## a-HfO$_{2}$ with a surface OH coverage of 6.7 per nm², trimethylgallium adsorbed on a full inhibitor layer of butanethiol (bound by BuSH + OH* → C4H9S* + H2O; 3.3 per nm²), 1.19 nm² supercell
transition-state theory on HSE06-D3(BJ)//r2SCAN+rVV10 results
remark: not checked against measurements; one patch of a glass that a learned potential made; with estimated vibrations
Arrhenius activation energy of molecular desorption (250 °C): 1.02 eV
log10 of the rate constant of molecular desorption in s⁻¹ (150 °C): 7.8
log10 of the rate constant of molecular desorption in s⁻¹ (250 °C): 10.1
log10 of the rate constant of molecular desorption in s⁻¹ (350 °C): 11.7